Compound & Symmetry & System & Theory & Remark & Result \\
\hline
IrCo5Al2 & Amm2 & Pt substituting for Ir, 1 in 4 & r2SCAN & - & substitution energy -0.39 eV \\
InGaSe2 & Pmma & - & LDA & - & mean electron effective mass 0.09 electron masses \\
Fe2CoSn & F-43m & - & PBEsol & - & lattice constant a 5.889 Å \\
Hf2Mn3Ga & P63/mmc & (10-10) surface, 12.7 Å film & PBEsol & - & work function 4.08 eV \\
matlockite-type BaFCl & P4/nmm & neutral Ba interstitial, 24-atom cell, from the pure elements & LDA & doubtful: it includes the strain energy of another functional's geometry & formation energy 5.00 eV \\
2H-WTe2 & - & Mg substituting for W (MgW), on 1 of 8 sublattice sites & LDA & - & calculated gap between filled and empty levels 0.000 eV \\
Ra2Bi3SbO12 & C2 & - & OFR2 & - & calculated band gap 1.53 eV \\
Sc2IrCoGa4 & Amm2 & - & BLYP & - & density of states within about 0.2 eV of the Fermi level 0.702 states/eV per atom \\
(1 0 1)-oriented MgTaN2 surface & I41/amd & slab thickness = 11.5 Å & MS-B86bl & doubtful: it includes the strain energy of another functional's geometry & surface energy 2.17 J/m² \\
Ti3Fe8Al & P3m1 & neutral vacancy on the Fe sublattice (VFe) (site 1 of 4), relative to the pure elements, supercell of 36 atoms & rMS-RPBEl & doubtful: it includes the strain energy of another functional's geometry & formation energy 2.11 eV \\
Zr5Fe2Pd & I4/mcm & - & PBEsol & - & density of states within about 0.4 eV of the Fermi level 1.010 states/eV per atom \\
(10-10)-oriented Zr2NiP2 surface & P63/mmc & slab thickness = 6.5 Å & r2SCAN & - & surface energy 2.18 J/m² \\
L12 TaCo3 & - & Si substituting for Co (SiCo), on 1 of 24 sublattice sites & HSE06 & - & density of states within about 0.4 eV of the Fermi level 0.350 states/eV per atom \\
Hf3CuC & Cmcm & - & r2SCAN+SOC & doubtful: it includes the strain energy of another functional's geometry & formation energy -0.58 eV per atom \\
(1 1 0)-oriented Ti2Ni3Si4 surface & Cmce & slab thickness = 4.7 Å & PBEsol & - & surface energy 2.11 J/m² \\
NbWCr2 & P4/mmm & neutral vacancy on the W sublattice (VW), 32-atom simulation cell & HSE06 & - & density of states within about 0.4 eV of the Fermi level 0.609 states/eV per atom \\